crystal, space group, system, functional, remark, result
tetragonal (P42/nmc) ZrO2:Sc with Sc at a cation-site fraction of 6.25% and compensating V_O at an O-site fraction of 1.56%, -, "coherent with the (111) plane of the polar phase at 0% biaxial strain, in its own most stable orientation, one SQS supercell (Zr30Sc2O63)", PBEsol, not checked against measurements, calculated bandgap energy (counting any defect levels) 3.9 eV
tetragonal (P42/nmc) Hf0.5Zr0.5O2:Ba with Ba at a cation-site fraction of 3.12% and compensating V_O at an O-site fraction of 1.56%, -, "coherent with the (111) plane of the polar phase at -1% biaxial strain, in its own most stable orientation, one SQS supercell (Zr16Hf15BaO63)", PBEsol, "not checked against measurements; the tetragonal cell is distorted, and is tetragonal only on average", calculated bandgap energy (counting any defect levels) 3.9 eV
"antipolar orthorhombic (Pbca) ZrO2 doped with 3.12 cat.% Ca, charge-compensated by oxygen vacancies on 1.56% of the O sites", -, "coherent with the (111) plane of the polar phase at +1% biaxial strain, in its own most stable orientation, one SQS supercell (Zr31CaO63)", r²SCAN, not checked against measurements, calculated bandgap energy (counting any defect levels) 4.1 eV
Ca4O10Ti3, No. 14, -, HSE06 on r2SCAN+rVV10 geometries, the Ruddlesden-Popper cell can't hold tilts that may lower it, calculated bandgap energy 4.0 eV
w-Al0.75Sc0.25N with 12.5% Ti and 4.17% compensating vacancies on the cation sublattice, -, "zero stress, single Al28Sc12Ti6N48 SQS, homogeneous polarization switching via the nonpolar h-BN-like phase", HSE06 on r2SCAN+rVV10 geometries, -, calculated bandgap energy (at the transition state) 2.8 eV
Be-doped rock-salt MgO (4 Be replacing Mg in 16 formula units), -, "single SQS, (001) film under +1% biaxial strain, space group P1", DD-PBE0 on r2SCAN+rVV10 geometries, not checked against measurements, calculated bandgap energy 7.8 eV
layered hexagonal (held flat) Zn0.67Mg0.33O with Na on 4.17% of the cation sites and compensating vacancies on 2.08% of the O sites, -, "stress-free, one quasi-random Zn30Mg16Na2O47 cell", HSE06 on r2SCAN+rVV10 geometries, this method missed its lab check, calculated bandgap energy (counting any defect levels) 2.8 eV
tetragonal (P42/nmc) HfO2 with Ti on 6.25% of the cation sites, -, "clamped to the polar phase's (111) plane at +1% biaxial strain, in its own lowest orientation, one quasi-random Hf30Ti2O64 cell", HSE06 on r2SCAN+rVV10 geometries, "not checked against measurements; the tetragonal cell is distorted, and is tetragonal only on average", calculated bandgap energy (counting any defect levels) 5.1 eV
wurtzite AlN with As on 4.17% of the anion sites, -, "stress-free, Al48N46As2 cell", HSE06, this method missed its lab check, calculated bandgap energy (counting any defect levels) 4.4 eV
wurtzite ZnO with 50% Mg on the cation sublattice, -, "uniform switching path through layered-hexagonal, (0001) film, ε_biax = -1%, one quasirandom Zn24Mg24O48 cell", HSE06 on r2SCAN+rVV10 geometries, -, calculated bandgap energy (at the transition state) 4.2 eV
Pbcn-phase Hf0.5Zr0.5O2 supercell with substitutional doping of 3.12 Gd per 100 cations and 1.56 F per 100 anions, -, "fully relaxed Zr16Hf15GdO63F supercell, one special quasi-random structure", HSE06 on r2SCAN+rVV10 geometries, not checked against measurements; 4f levels left out, calculated bandgap energy (counting any defect levels) 6.2 eV
polar orthorhombic ZrO2 (space group 29) with cation-site Y at 12.5% and compensating O vacancies on 3.12% of the O sublattice, -, "fully relaxed Zr28Y4O62 supercell, one special quasi-random structure", HSE06 on r2SCAN+rVV10 geometries, not checked against measurements; a more distorted form of the stress-free polar phase is lower, calculated bandgap energy (counting any defect levels) 5.0 eV
"AlN:Mg,Ta (16.7 and 8.33 cat%, respectively), layered hexagonal structure with the layers fixed flat", -, "Al36Mg8Ta4N48 SQS supercell, one configuration, coherent with wurtzite (0001) at +1% biaxial strain", HSE06 on r2SCAN+rVV10 geometries, this method missed its lab check, calculated bandgap energy (counting any defect levels) 1.5 eV
"wz-ZnO:Li,B with 16.7% Li and 16.7% B as percentages of all cation sites", -, "fully relaxed Zn32Li8B8O48 supercell, one special quasi-random structure", HSE06, this method missed its lab check, calculated bandgap energy (counting any defect levels) 3.0 eV
orthorhombic Pca2_1 Hf0.5Zr0.5O2 with Al and Y on 6.25% and 6.25% of the cation sites and compensating V_O on 3.12% of the O sites, -, "fully relaxed, one Hf14Zr14Al2Y2O62 SQS, lowest unconstrained polarization switching pathway found for 32 f.u.", HSE06 on r2SCAN+rVV10 geometries, -, calculated bandgap energy (at the transition state) 5.5 eV
GaN in the NaCl (B1) structure containing 4.17% calcium and 4.17% silicon on the metal sites, -, "fully relaxed Ga44Ca2Si2N48 supercell, one special quasi-random structure", PBEsol, the same calculation in HSE06 missed its lab check, calculated bandgap energy (counting any defect levels) 0.5 eV
zinc blende Al0.83Sc0.17N with La on 8.33% of the cation sites, -, "stress-free, one quasi-random Al36Sc8La4N48 cell", HSE06 on r2SCAN+rVV10 geometries, this method missed its lab check, calculated bandgap energy (counting any defect levels) 3.7 eV
parallel bilayer of SnS2 on H-MoTe2 in AbA BcA stacking, -, "stacking written from the bottom layer up, anion sites capitalized, lattice mismatch fully accommodated by strain", r2SCAN+rVV10, not checked against measurements, calculated bandgap energy 0.3 eV
P21/c monoclinic phase of HfO2 with Lu dopants on 6.25% of cation sites and Nb co-dopants on 6.25%, -, "fully relaxed Hf28Lu2Nb2O64 supercell, one special quasi-random structure", PBEsol, not checked against measurements, calculated bandgap energy (counting any defect levels) 3.0 eV
"P21/c Hf0.5Zr0.5O2 with 6.25% of the cations replaced by Er, charge-balanced by O vacancies at 1.56% site concentration", -, "fully relaxed Hf15Zr15Er2O63 supercell, one special quasi-random structure", r²SCAN, not checked against measurements; 4f levels left out, calculated bandgap energy (counting any defect levels) 4.2 eV
polar orthorhombic Hf0.5Zr0.5O2 (space group 29) with cation-site Mg at 3.12% and compensating O vacancies on 1.56% of the O sublattice, -, "(111)-oriented film at +1% biaxial strain, single Zr16Hf15MgO63 special quasirandom structure", LDA, not checked against measurements, calculated bandgap energy (counting any defect levels) 3.6 eV
SrTiO3 crystallized in a perovskite lattice, -, "(001) film clamped to the lattice of BaSnO3, space group Ima2", DD-PBE0 on r2SCAN+rVV10 geometries, not checked against measurements, calculated bandgap energy 4.6 eV
"antipolar orthorhombic (Pbca) ZrO2 with La on 6.25% of the cation sites and compensating vacancies on 1.56% of the O sites, with the dopants filling adjacent cation planes in turn, normal to the polar phase's c axis", -, "Zr30La2O63 supercell, cell shape and volume relaxed to zero stress", HSE06 on r2SCAN+rVV10 geometries, not checked against measurements, calculated bandgap energy (counting any defect levels) 4.8 eV
"lutetium-doped zinc blende Ga0.75Sc0.25N, 12.5 at.% on the cation sublattice", -, "fully relaxed Ga30Sc12Lu6N48 supercell, one special quasi-random structure", r²SCAN, the same calculation in HSE06 missed its lab check, calculated bandgap energy (counting any defect levels) 2.7 eV
anatase-phase TiO2, -, "pseudomorphic (112) layer, equibiaxial strain -1%, crystal symmetry C2/c", r2SCAN+rVV10, not checked against measurements, calculated bandgap energy 2.5 eV
bilayer of α-In2Se3-type Ga2Se3 (fourfold side up) on α-In2Se3-type Ga2Se3 (fourfold side down) in AbBcA BcAaB stacking, -, "bottom-up stacking notation, uppercase anions", HSE06 on r2SCAN+rVV10 geometries, not checked against measurements, calculated bandgap energy 1.7 eV
"wz-Al0.75Sc0.25N:Zn,Zr with 2.08% Zn and 2.08% Zr as percentages of all cation sites", -, "fully relaxed Al34Sc12ZrZnN48 supercell, one special quasi-random structure", LDA, the same calculation in HSE06 missed its lab check, calculated bandgap energy (counting any defect levels) 3.1 eV
"P21/c Hf0.5Zr0.5O2 with 3.12% of the cations replaced by Sr, charge-balanced by O vacancies at 1.56% site concentration", -, "coherent with the (111) plane of the polar phase at 0% biaxial strain, in its own most stable orientation, one SQS supercell (Zr16Hf15SrO63)", HSE06 on r2SCAN+rVV10 geometries, not checked against measurements; the monoclinic phase is strongly distorted, calculated bandgap energy (counting any defect levels) 5.3 eV
wurtzite AlN with 16.7% Sc on the cation sublattice, -, "(0001)-oriented film at +1% biaxial strain, single Al40Sc8N48 special quasirandom structure", r2SCAN+rVV10, the same calculation in HSE06 missed its lab check, calculated bandgap energy (counting any defect levels) 4.0 eV
180-degree domain wall lying in (100) in ferroelectric Pca21 Hf0.5Zr0.5O2, -, "with the tetragonal pattern kept and the polar layers in register, cations ordered in planes that alternate along b", r2SCAN+rVV10, not checked against measurements, "calculated bandgap energy (of a single domain, on the supercell's k-mesh) 4.6 eV; calculated bandgap energy (with the walls, on the supercell's k-mesh) 4.5 eV; valence band maximum relative to that of a single domain 0.04 eV; conduction band minimum relative to that of a single domain -0.08 eV"
B3-type ZnO with cation-site occupancies of 8.33% Li and 8.33% In, -, "fully relaxed Zn40Li4In4O48 supercell, one special quasi-random structure", r²SCAN, the same calculation in HSE06 missed its lab check, calculated bandgap energy (counting any defect levels) 1.0 eV
w-Al0.75Sc0.25N with 6.25% Ge and 2.08% compensating vacancies on the cation sublattice, -, "fully relaxed Al32Sc12Ge3N48 supercell, one special quasi-random structure", HSE06, this method missed its lab check, calculated bandgap energy (counting any defect levels) 3.9 eV